When a wurtzite-phase Al0.67Sc0.33N(0001) layer between two platinum (111) contacts held at the same potential (8 cation planes thick, ordered alloy with zigzag chains of the rarer cation, fcc Pt strained to fit the film, single domain, with 1/3 F added for each outermost cation at its top interface) is calculated with PBEsol on r²SCAN+rVV10 geometries (remark: not checked against measurements; an interface reacted; such voltages were far off in lab checks, mostly with the wrong sign), the built-in bias from the top-minus-bottom electron barrier difference at zero electric displacement is -0.43 V.

When an MFM capacitor at V = 0 (film: Pca21 Hf0.5Zr0.5O2 (001), both electrodes: RuO2 (100) with O termination) (8 cation planes thick, ordered alloy, rutile RuO2 strained to fit the film, abrupt single-domain model, polarization counted from cubic fluorite, with 1/2 O added for each outermost cation at its top interface) is calculated with LDA on r²SCAN+rVV10 geometries (remark: not checked against measurements; sensitive to spin; such voltages were far off in lab checks, mostly with the wrong sign), the built-in bias from the top-minus-bottom electron barrier difference at zero electric displacement is 1.34 V.

When a short-circuited Mo(110)/Hf0.5Zr0.5O2(001)/Mo(110) capacitor with a polar Pca2_1 film (8 cation planes thick, ordered alloy, bcc Mo strained to fit the film, abrupt single-domain model, polarization counted from cubic fluorite, with Sc in place of all the outermost cations and 1/2 O removed for each outermost cation at its top interface) is calculated with LDA on r²SCAN+rVV10 geometries (remark: not checked against measurements; such voltages were far off in lab checks, mostly with the wrong sign), the built-in bias from the top-minus-bottom electron barrier difference at zero electric displacement is 0.20 V.